Formula  System  Functional  Remark  Result
a-Si$_3$N$_4$ with 4.3 NH$_2$/nm² and 4.3 NH/nm²  reaction C5H9O2* + H* → tBuCOOH at a full inhibitor layer of pivalic acid (bound by tBuCOOH + NH2* → C5H9O2* + NH3; 3.4 per nm²), 1.16 nm² periodic slab model  transition-state theory on rev-vdW-DF2//r2SCAN+rVV10  r2SCAN+rVV10 missed its lab check on layers' densities and losses; a higher saddle may lie on the way; its edge-sharing tetrahedra may be unusually reactive; one patch of a glass that a learned potential made; the loss may only thin the layer; the slab has a lower form  log10 of the net turnover frequency in s⁻¹ at 150 °C, neglecting competing reactions -22.6; log10 of the net turnover frequency in s⁻¹ at 250 °C, neglecting competing reactions -14.9; log10 of the net turnover frequency in s⁻¹ at 350 °C, neglecting competing reactions -10.0; log10 of the net turnover frequency in s⁻¹ at 450 °C, neglecting competing reactions -6.7
clean Ru(0001)  reaction CoCp(CO)2 → Co(C5H5)(CO)* + CO* (CoCp(CO)2 = dicarbonyl(cyclopentadienyl)cobalt) at a full inhibitor layer of aniline (bound by aniline → C6H6N* + ½ H2; 1.9 per nm²), 10 Pa gas pressure, 1.57 nm² cell  transition-state theory on r2SCAN+rVV10  not checked against measurements; the product can fall back, so it assumes a further step that takes 1 s; with estimated vibrations  log10 of the net turnover frequency in s⁻¹ at 150 °C, neglecting competing reactions 4.2; log10 of the net turnover frequency in s⁻¹ at 250 °C, neglecting competing reactions 3.8; log10 of the net turnover frequency in s⁻¹ at 350 °C, neglecting competing reactions 3.3
amorphous HfO$_2$ with 6.7×10¹⁴ OH/cm²  reaction [C4H9S]* + Ru(EtCp)2 → EtCp* + [C4H9S]Ru(EtCp) (Ru(EtCp)2 = bis(ethylcyclopentadienyl)ruthenium) at a full inhibitor layer of butanethiol (bound by BuSH + OH* → C4H9S* + H2O; 3.3 per nm²), less one molecule per cell,, 10 Pa gas pressure, 1.19 nm² cell  transition-state theory on r2SCAN+rVV10  not checked against measurements; a lower path may exist; from a constrained structure, not a true saddle; one patch of a glass that a learned potential made; the constraint may raise the top; the separated products may be too high; the true top may be higher; with estimated vibrations  log10 of the net turnover frequency in s⁻¹ at 150 °C, neglecting competing reactions -36.3; log10 of the net turnover frequency in s⁻¹ at 250 °C, neglecting competing reactions -29.7; log10 of the net turnover frequency in s⁻¹ at 350 °C, neglecting competing reactions -25.2
bare TiN(100)  reaction [C6H6N]* + Mo(NtBu)2(NMe2)2 → NMe2* + [C6H6N]Mo(NtBu)2(NMe2) (Mo(NtBu)2(NMe2)2 = bis(tert-butylimido)bis(dimethylamido)molybdenum) at a full inhibitor layer of aniline (bound by aniline → C6H6N* + ½ H2; 4.5 per nm²), 1.78 nm² cell, gas at 10 Pa  transition-state theory on r2SCAN+rVV10  not checked against measurements; from a constrained structure, not a true saddle; its electronic state is in doubt; the final products' energy is unknown; with estimated vibrations  log10 of the net turnover frequency in s⁻¹ at 150 °C, neglecting competing reactions -67.9; log10 of the net turnover frequency in s⁻¹ at 250 °C, neglecting competing reactions -56.4; log10 of the net turnover frequency in s⁻¹ at 350 °C, neglecting competing reactions -48.5
amorphous Al$_2$O$_3$ with 7.2×10¹⁴ OH/cm²  reaction O-H* + MoO2Cl2 → O-MoO2Cl* + HCl at a full inhibitor layer of methanesulfonic acid (bound by MeSO3H + OH* → CH3SO3* + H2O; 3.6 per nm²), 10 Pa gas pressure, 1.11 nm² cell  transition-state theory on optB88-vdW//r2SCAN+rVV10  not checked against measurements; one patch of a glass that a learned potential made; the slab has a lower form; with estimated vibrations  log10 of the net turnover frequency in s⁻¹ at 250 °C, neglecting competing reactions -10.7; log10 of the net turnover frequency in s⁻¹ at 400 °C, neglecting competing reactions -8.4; log10 of the net turnover frequency in s⁻¹ at 550 °C, neglecting competing reactions -6.9
amorphous SiO$_2$ with 4.1×10¹⁴ OH/cm²  reaction O-H* + HfCp2Me2 → O-Hf(C5H5)2Me* + CH4 (HfCp2Me2 = bis(cyclopentadienyl)dimethylhafnium) at a full inhibitor layer of trimethoxy(propyl)silane (bound by Si(nPr)(OMe)3 + H* → SiC5H13O2* + CH4O; 2.8 per nm²), 10 Pa gas pressure, 1.45 nm² cell  transition-state theory on rev-vdW-DF2//r2SCAN+rVV10  not checked against measurements; from a constrained structure, not a true saddle; one patch of a glass that a learned potential made; the final products' energy is unknown; the slab has a lower form; with estimated vibrations  log10 of the net turnover frequency in s⁻¹ at 150 °C, neglecting competing reactions -54.5; log10 of the net turnover frequency in s⁻¹ at 250 °C, neglecting competing reactions -44.4; log10 of the net turnover frequency in s⁻¹ at 350 °C, neglecting competing reactions -37.6
clean Cu(111)  reaction IMe → C5H7N2* + H* (by C-H scission; IMe = 1,3-dimethylimidazol-2-ylidene), 10 Pa gas pressure, 0.88 nm² cell  transition-state theory on r2SCAN+rVV10  this method missed its lab check on sticking probabilities; assumes that the H is carried off  log10 of the net turnover frequency in s⁻¹ at 150 °C, neglecting competing reactions 1.2; log10 of the net turnover frequency in s⁻¹ at 250 °C, neglecting competing reactions 3.3; log10 of the net turnover frequency in s⁻¹ at 350 °C, neglecting competing reactions 4.2; log10 of the net turnover frequency in s⁻¹ at 450 °C, neglecting competing reactions 4.1
clean W(110)  reaction MoF6 → MoF5* + F* at a full inhibitor layer of acetic acid (bound by AcOH → C2H3O2* + ½ H2; 7.4 per nm²), less one molecule per cell,, 10 Pa gas pressure, 1.48 nm² cell  transition-state theory on r2SCAN+rVV10  not checked against measurements; a product has no bond to the surface, and might desorb; each molecule is taken to wait as the bound ion; the adsorbed precursor is ionized, so this holds only at about one per cell; the product can fall back, so it assumes a further step that takes 1 s; with estimated vibrations  log10 of the net turnover frequency in s⁻¹ at 250 °C, neglecting competing reactions 1.7; log10 of the net turnover frequency in s⁻¹ at 400 °C, neglecting competing reactions 1.4; log10 of the net turnover frequency in s⁻¹ at 550 °C, neglecting competing reactions 0.6